DFT results

Sr3Al2As4 (C2/c) | r2SCAN+rVV10 | As a-axis RMS displacement at 298 K: 0.091 Å | rms displacement of As along the b axis at 298 K: 0.084 Å | root mean square atomic displacement (As, ∥ c, 298 K): 0.102 Å
La2Cu(SeO3)4 (P2_1/c) | r²SCAN | La a-axis RMS displacement at 298 K: 0.106 Å | rms displacement of La along the b axis at 298 K: 0.082 Å | root mean square atomic displacement (La, ∥ c, 298 K): 0.081 Å | Cu a-axis RMS displacement at 298 K: 0.120 Å | rms displacement of Cu along the b axis at 298 K: 0.169 Å | root mean square atomic displacement (Cu, ∥ c, 298 K): 0.094 Å